Q: What does B2GP-PLYP-D3(BJ)//ωB97X-D3(BJ) give for the gas-phase dissociative ionization e⁻ + YCl3(SMe2) → YCl2(SMe2)⁺ + Cl + 2 e⁻ (remark: not checked against measurements)?
A: The thermochemical threshold at 0 K is 11.15 eV.

Task: estimate the DFT-r2SCAN result for an O atom (bonded to 4 In; 3.88 Å from the defect) at an O vacancy holding two H (charge +2; as one H on metal and a hydroxyl; the missing O was bonded to 2 In and 2 Zn; nearest metals In at 2.0 Å, Zn at 2.1 Å, In at 2.7 Å, Zn at 3.3 Å and Zn at 3.4 Å) in amorphous In-Zn oxide (In:Zn = 2:1) (remark: such values missed their lab check; a learned potential made the glass; the sign means little, as η is near 1).
Answer: ¹⁷O quadrupole coupling C_Q (eQV_zz/h) -2.09 MHz and asymmetry ηQ of the quadrupole coupling tensor 0.91

Q: What does DFT-HSE06 give for Na in Im-3m (r2SCAN structure)?
A: The average Fermi velocity is 11.7 ×10⁵ m/s.

Q: What does ωB97M-V//ωB97X-D3(BJ) give for the gas-phase ion-pair formation e⁻ + BH2(PH3) → BH2⁻ + PH3⁺ + e⁻ (remark: not checked against measurements; a ground state's spin is unsure)?
A: The thermochemical threshold at 0 K is 11.06 eV.

Q: What does transition-state theory on PBE0-D3(BJ) give for the gas-phase reaction SiMe3(OMe) + NH3 → SiMe3(NH2) + MeOH (remark: not checked against measurements; the barrier from the reactants' complex may be much higher)?
A: The log10 of the pseudo-first-order rate constant in s⁻¹ at 100 Pa of co-reactant and 200 °C is -12.8, the log10 of the pseudo-first-order rate constant in s⁻¹ at 100 Pa of co-reactant and 300 °C is -10.2 and the log10 of the pseudo-first-order rate constant in s⁻¹ at 100 Pa of co-reactant and 400 °C is -8.3.

Task: estimate the r²SCAN+rVV10 with PBEsol's Born charges and ε∞ result for BaTiO3 perovskite ((001) film at -3% biaxial strain, space group P4mm, pseudocubic axes a ≤ b, single domain at 0 K and fixed strain) (remark: this method missed its lab check; the cell is polar, so this may be a frozen ferroelectric's response).
Answer: Tr(ε_static)/3 67.6, total (electronic + ionic) out-of-plane dielectric constant 18.9, static εr (E ∥ a) 92.0, static κ along the b axis 92.0 and static dielectric constant along c 18.9

Q: What does rev-vdW-DF2 give for Ag on Pd's site beside a vacancy of Se in free-standing monolayer PdSe2 (pentagonal) (remark: such values missed their lab check)?
A: The charge-state transition level (+/0) referenced to the VBM is -0.17 eV, the charge-state transition level (+/0) under the CBM is 1.56 eV, the vacuum-referenced (+1/0) charge transition level is -5.77 eV, the charge-state transition level (0/-) referenced to the VBM is 0.89 eV, the charge-state transition level (0/-) under the CBM is 0.50 eV and the vacuum-referenced (0/-1) charge transition level is -4.71 eV.

Q: What does r²SCAN+rVV10 give for adsorbed GeH4 on a bare α-Al2O3 (0001) surface (coverage 0.73 per nm², intact)?
A: The distortion energy of the surface on adsorption is 0.11 eV, the molecular deformation energy on adsorption is 0.07 eV, the E_int between the deformed adsorbate and surface is -0.71 eV, the E_ads,nl (nonlocal dispersion part of the adsorption energy) is -0.18 eV, the adsorption-induced change in zero-point energy is 0.06 eV and the maximum harmonic frequency of the adsorbate is 2235 cm^-1.

Task: estimate the r²SCAN on HSE06 geometries result for Cr on Zn's site in wurtzite ZnO in P63mc (charge +2, spin 1, about C3v symmetry, nucleus: Cr with 4 O at 1.78 to 1.79 Å, part of the defect and with the most spin).
Answer: Voronoi spin population of the atom 1.849 electrons

Task: estimate the LAK on r²SCAN geometries result for an O atom (bonded to 3 In and 1 Ga; 2.86 Å from the defect) at an O vacancy holding two H (charge 0; as two H on metals; the missing O was bonded to 2 Ga and 1 Zn; nearest metals Ga at 1.9 Å, Zn at 2.1 Å, Ga at 2.2 Å, In at 3.4 Å and Ga at 3.7 Å) in InGaZnO4 (amorphous, low density, 5.24 g/cm³) (remark: such values missed their lab check; a learned potential made the glass).
Answer: ¹⁷O quadrupole coupling C_Q (eQV_zz/h) 2.33 MHz

Task: estimate the r²SCAN ΔSCF on r²SCAN+rVV10 geometries result for a surface Mo atom (bonded to 10 Mo, and to Sn of the adsorbate; level with the adsorbate-free surface's top heavy atom) beside reacted SnCl4 (split into Sn (on Mo) and 4 × Cl (on Mo)) on adsorbate-free Mo (110) facet (coverage 0.89 per nm²) (remark: its lab check passed, but had no case like this; other products may be lower).
Answer: binding energy of the Mo 3d5/2 photoemission line (zero at the Fermi level, calibrated using one measured line) 227.63 eV, Mo 3d5/2 core-level shift with respect to the substrate line -0.27 eV, initial-state component of the Mo 3d5/2 binding energy shift with respect to the substrate line -0.23 eV and final-state (screening) contribution to the Mo 3d5/2 binding energy shift from the substrate line -0.04 eV

Q: What does DFT-r2SCAN give for a Zn atom (with a share of the trapped electrons; neighbours O at 1.93, 2.00 and 2.07 Å; nearest metal Ga at 2.33 Å; 2.52 Å from the defect) at interstitial H (charge -1; as a hydroxyl; nearest metals Ga at 2.5 Å, Zn at 2.5 Å, Ga at 2.6 Å, In at 3.0 Å and Zn at 3.4 Å) in amorphous phase of In-Ga-Zn-O with 1:3:2 cation stoichiometry (remark: a learned potential made the glass; metals trap two of the electrons, and in HSE06 such forms are almost never as stable as charge +1)?
A: The additional s electron count in the atom's sphere compared with its defect-free value is 0.06.

Task: estimate the r²SCAN on r²SCAN+rVV10 geometries result for a C atom (in C3H7Cl2Si; bonded to 2 H and 2 C) of reacted Si(nPr)Cl3 (split into C3H7Cl2Si (on Ru) and Cl (on Ru)) on adsorbate-free Ru (0001) facet (coverage 0.99 per nm²) (remark: other products may be lower).
Answer: ground-state q_Bader(C) 0.08 e, net Bader charge of the core-ionized carbon atom, core-hole charge included -1.06 e and Bader electron gain ΔN of the adsorbate in response to core ionization (overestimates the transferred charge) 0.54

Task: estimate the HSE06 on r²SCAN geometries result for an O atom (bonded to 2 In and 1 Zn; 3.40 Å from the defect) at interstitial H (charge +1; as a hydroxyl; nearest metals Zn at 2.3 Å, Ga at 2.4 Å, Zn at 2.7 Å, In at 2.8 Å and Ga at 2.9 Å) in amorphous phase of In-Ga-Zn-O with 3:1:2 cation stoichiometry (remark: such values missed their lab check; a learned potential made the glass).
Answer: ¹⁷O quadrupole coupling C_Q (eQV_zz/h) 5.39 MHz

Q: What does PBE0-D3(BJ)/SMD//B3LYP-D4 give for the aqueous cleavage of the As-O bond of As(OH)2-OAs(OH)2 (a cluster model of the native oxide of a III-V compound of As) by water (3 further explicit waters, in pure water, an alternative to the lowest path found, direct path with no adduct) (remark: this method missed its lab check)?
A: The effective activation Gibbs energy at 25 °C (maximum rise above the lowest preceding minimum, reactants included) is 83.9 kJ mol⁻¹.

Task: estimate the harmonic transition-state theory on rev-vdW-DF2 result for the reaction CH3NC(CH3)NC* → CH2NC(CH3)NC* + H* on Co/Si-terminated CoSi(100) (remark: this method missed its lab check on barriers).
Answer: lg(k_fwd/s⁻¹) at 200 °C 6.1, lg(k_fwd/s⁻¹) at 300 °C 7.1, lg(k_fwd/s⁻¹) at 400 °C 7.8 and log10 of the reverse rate constant in s⁻¹ at 300 °C, per site at unit coverages 9.2

Task: estimate the PBE0-D3(BJ)//ωB97X-D3(BJ) result for the AuBr + Br channel of gas-phase AuBr2 dissociation (remark: not checked against measurements).
Answer: dissociation energy at 0 K 2.34 eV

Q: What does r²SCAN-D4//ωB97X-D3(BJ) give for gaseous GaO2 (name: gallium dioxide) (remark: not checked against measurements; a ground state's spin is unsure)?
A: The adiabatic ionization potential is 10.55 eV.

Q: What does r²SCAN+rVV10//rev-vdW-DF2 give for N2 adsorbed on the Pt(111) surface (remark: the same calculation in rev-vdW-DF2 missed its lab check on binding energies)?
A: The harmonic Gibbs free energy of adsorption at 10 Pa and 200 °C is 0.63 eV, the harmonic Gibbs free energy of adsorption at 10 Pa and 300 °C is 0.85 eV and the harmonic Gibbs free energy of adsorption at 10 Pa and 400 °C is 1.06 eV.

Q: What does B2GP-PLYP-D3(BJ)//ωB97X-D3(BJ) give for electron-induced heterolytic cleavage of gas-phase Zn(CF3) into the Zn cation and the CF3 anion (remark: not checked against measurements)?
A: The thermochemical threshold at 0 K is 8.29 eV.

Task: estimate the a collision-limit estimate on CCSD(T)//PBE0-D3(BJ) result for the gas-phase reaction NbCl5(NHMe2) → NbCl5 + HNMe2 (remark: not checked against measurements).
Answer: log10 of the upper-bound first-order rate constant (s⁻¹) in the high-pressure limit at 200 °C 5.0, log10 of the upper-bound first-order rate constant (s⁻¹) in the high-pressure limit at 300 °C 7.4 and log10 of the upper-bound first-order rate constant (s⁻¹) in the high-pressure limit at 400 °C 9.0

Q: What does rev-vdW-DF2 give for loss of one F atom from adsorbed SiHF to the surface, forming SiH* and F*, on Si-terminated Mo3Si(110) (remark: not checked against measurements)?
A: The ΔrE for separately adsorbed species is 0.15 eV.

Task: estimate the RPBE//rev-vdW-DF2 result for adsorbed HI on Al-terminated θ-CuAl2(001) (remark: the same calculation in rev-vdW-DF2 missed its lab check; some starts fell apart, so it may be short-lived).
Answer: adsorption energy E_ads (negative = bound) 0.00 eV

Q: What does r²SCAN + Boltzmann transport with a constant relaxation time give for tetragonal LaNiAsO in P4/nmm (r2SCAN structure) (remark: this method missed its lab check on Hall coefficients for a constant mean free path; the mean Hall coefficient's sign depends on the scattering that is assumed; so anisotropic that a polycrystal's value can lie far from the mean; numerically unsure, as it hardly conducts in one direction)?
A: The 295 K ordinary Hall coeff. (low field, B along a, − for electrons, + for holes) is -3.40 ×10⁻¹⁰ m³/C, the normal Hall coefficient at 295 K in a weak magnetic field parallel to c (negative for n-type conduction) is -1.17 ×10⁻¹⁰ m³/C and the orientationally averaged weak-field ordinary Hall coefficient at 295 K is -2.66 ×10⁻¹⁰ m³/C.

Q: What does a collision-limit estimate on CCSD(T)//PBE0-D3(BJ) with Lindemann falloff give for the gas-phase reaction CH3C(CH2)NC(CH3)NC(CH3)CH3 → CH3C(CH2)NCNC(CH3)CH3 + CH3 (remark: not checked against measurements)?
A: The upper bound on the rate constant as log10(k/s⁻¹), 300 °C, 100 Pa N2 is -12.6.

Q: What does transition-state theory on rev-vdW-DF2//r²SCAN+rVV10 give for the reaction HfCp(NMe2)3 → Hf(C5H5)(NMe2)2* + NMe2* (HfCp(NMe2)3 = (cyclopentadienyl)tris(dimethylamido)hafnium) at a full inhibitor layer of hexanethiol (bound by HexSH → C6H13S* + ½ H2; 6.1 per nm²), less one molecule per cell, on bare (111) face of copper (1.48 nm² cell, gas at 10 Pa) (remark: not checked against measurements; a lower path may exist; a surface atom is drawn up, over an unknown barrier; from a constrained structure, not a true saddle; the final products' energy is unknown; the inhibitors move aside, over an unknown barrier; with estimated vibrations)?
A: The log10 of the site-normalized net reaction rate in s⁻¹ at 150 °C, with competing channels neglected is -93.9, the log10 of the site-normalized net reaction rate in s⁻¹ at 250 °C, with competing channels neglected is -77.0 and the log10 of the site-normalized net reaction rate in s⁻¹ at 350 °C, with competing channels neglected is -65.5.

Q: What does HSE06 ΔSCF on r²SCAN+rVV10 geometries give for a Si atom (in C3H9Si; bonded to 3 C, and to O of the surface) of the adsorbed product of the step O-H* + SiMe3(NMe2) → O-SiMe3* + HNMe2 on hydroxylated monoclinic HfO2(-111) surface (2.3 terminal OH/nm², 2.3 bridging OH/nm²) (coverage 0.76 per nm²) (remark: its lab check passed, but had no case like this; the product may have lower forms)?
A: The EB(Si 2p3/2) (adsorbate-free surface E_vac = 0, calibrated to one experimental line) is 106.00 eV.

Task: estimate the DFT-PBEsol result for Sc,W-codoped polar orthorhombic HfO2 (Pca2₁) with 6.25% Sc and 3.12% W on the cation sites (stress-free, one quasi-random Hf29Sc2WO64 cell) (remark: not checked against measurements).
Answer: Hill-averaged bulk modulus 211 GPa and polycrystalline shear modulus in the Hill approximation 110 GPa

Q: What does DFT-r2SCAN give for V_O in monoclinic zirconium dioxide in P2_1/c (charge +2, on the O site with 3 Zr at 2.05 to 2.16 Å) (remark: such values missed their lab check)?
A: The initial-state chemical shift of the oxygen 1s binding energy for one atom 2.2 Å from the centre of the defect, referenced to the perfect lattice is 0.82 eV, the initial-state chemical shift of the oxygen 1s binding energy for one atom 2.4 Å from the centre of the defect, referenced to the perfect lattice is 0.63 eV, the initial-state chemical shift of the oxygen 1s binding energy for one atom 2.5 Å from the centre of the defect, referenced to the perfect lattice is 0.55 eV, the initial-state O 1s core-level binding-energy shift relative to the perfect crystal (single atom 2.7 Å from the defect center, lower value of the 2 inequivalent sites at that distance) is 0.36 eV, the O 1s BE(defective) − BE(pristine), initial state only, 2-atom mean for the higher-valued of 2 kinds of site at 2.7 Å from the defect centre is 0.46 eV and the O 1s BE(defective) − BE(pristine), initial state only, 2-atom mean for the lower-valued of 2 kinds of site at 3.0 Å from the defect centre is 0.34 eV.

Task: estimate the harmonic transition-state theory on RPBE//rev-vdW-DF2 result for CNC(CH3)(O)NC* dissociation into CH3C(O)NC* and CN* on Ni(111).
Answer: lg(k_fwd/s⁻¹) at 200 °C 13.0, lg(k_fwd/s⁻¹) at 300 °C 13.1, lg(k_fwd/s⁻¹) at 400 °C 13.1 and log10 of the reverse rate constant in s⁻¹ at 300 °C, per site at unit coverages 4.6

Q: What does DFT-HSE06 give for Cl_O in amorphous In-Ga-Zn-O (In:Ga:Zn = 3:2:1) (at an O site originally bonded to Ga at 1.89 Å, Zn at 1.94 Å, In at 2.18 Å, In at 2.49 Å, Fermi level at the conduction band minimum, against ½Cl2 and ½O2) (remark: a learned potential made the glass; not checked against measurements; one site in one model)?
A: The formation energy of the defect in the +1 charge state is 1.97 eV and the formation energy of the defect in the -1 charge state is 4.57 eV.

Task: estimate the DFT-HSE06 result for V_O defect in the interface region of a-SiO2 on a-InGaZnO4, interface model 2 (5.4 Å into the amorphous SiO2 from interface 1, total charge +1, reaction: Si-H-Si → Si-Si + H on a nearby anion) (remark: one path at one site in one model; not checked against measurements).
Answer: forward reaction barrier 2.16 eV